DFT results

## Li$_{2}$CaGeO$_{4}$ (No. 121)
G0W0 from r2SCAN results
theoretical minimum direct gap minus fundamental gap from G0W0, excluding exciton binding: 0.00 eV

## Hg$_{3}$ZnS$_{4}$ (No. 215)
G0W0 from r2SCAN results
theoretical minimum direct gap minus fundamental gap from G0W0, excluding exciton binding: 0.00 eV

## B20 RuGe (P213)
G0W0 from r2SCAN results
theoretical minimum direct gap minus fundamental gap from G0W0, excluding exciton binding: 0.12 eV

## Zn$_{3}$Al$_{2}$Te$_{6}$ (No. 146)
G0W0 from r2SCAN results
theoretical minimum direct gap minus fundamental gap from G0W0, excluding exciton binding: 0.00 eV

## BaGa$_{2}$GeSe$_{6}$ (No. 1)
G0W0 from r2SCAN results
theoretical minimum direct gap minus fundamental gap from G0W0, excluding exciton binding: 0.00 eV

## scheelite-type SrMoO$_{4}$
G0W0 from r2SCAN results
theoretical minimum direct gap minus fundamental gap from G0W0, excluding exciton binding: 0.00 eV

## Li4Ca(BO3)2 (Pnnm)
G0W0 from r2SCAN results
theoretical minimum direct gap minus fundamental gap from G0W0, excluding exciton binding: 0.00 eV

## Ba$_{3}$SrSn$_{2}$O$_{6}$ (No. 164)
G0W0 from r2SCAN results
theoretical minimum direct gap minus fundamental gap from G0W0, excluding exciton binding: 0.39 eV

## La$_{2}$Te$_{2}$S (No. 62)
G0W0 from r2SCAN results
theoretical minimum direct gap minus fundamental gap from G0W0, excluding exciton binding: 0.00 eV

## Mg$_{2}$CdO$_{3}$ (No. 164)
G0W0 from r2SCAN results
theoretical minimum direct gap minus fundamental gap from G0W0, excluding exciton binding: 0.12 eV

## Sc$_{2}$ZrWO$_{8}$ (No. 82)
G0W0 from r2SCAN results
theoretical minimum direct gap minus fundamental gap from G0W0, excluding exciton binding: 0.12 eV

## CsKTe3 (Cmc21)
G0W0 from r2SCAN results
theoretical minimum direct gap minus fundamental gap from G0W0, excluding exciton binding: 0.07 eV

## SrB4S7 (Pmn21)
G0W0 from r2SCAN results
theoretical minimum direct gap minus fundamental gap from G0W0, excluding exciton binding: 0.00 eV

## La$_{3}$AlO$_{6}$ (No. 36)
G0W0 from r2SCAN results
theoretical minimum direct gap minus fundamental gap from G0W0, excluding exciton binding: 0.15 eV

## C15H8O2NF3 (Cc)
G0W0 from r2SCAN results
theoretical minimum direct gap minus fundamental gap from G0W0, excluding exciton binding: 0.00 eV

## Cd$_{2}$WMoO$_{8}$ (No. 82)
G0W0 from r2SCAN results
theoretical minimum direct gap minus fundamental gap from G0W0, excluding exciton binding: 0.05 eV

## BaB$_{2}$Se$_{6}$ (No. 64)
G0W0 from r2SCAN results
theoretical minimum direct gap minus fundamental gap from G0W0, excluding exciton binding: 0.00 eV

## InNbO4 (P2/c)
G0W0 from r2SCAN results
theoretical minimum direct gap minus fundamental gap from G0W0, excluding exciton binding: 0.15 eV

## Zn$_{3}$TeS$_{2}$ (No. 9)
G0W0 from r2SCAN results
theoretical minimum direct gap minus fundamental gap from G0W0, excluding exciton binding: 0.00 eV

## K$_{3}$PO$_{4}$ (No. 62)
G0W0 from r2SCAN results
theoretical minimum direct gap minus fundamental gap from G0W0, excluding exciton binding: 0.00 eV

## hexagonal La$_{2}$O$_{3}$
G0W0 from r2SCAN results
theoretical minimum direct gap minus fundamental gap from G0W0, excluding exciton binding: 0.15 eV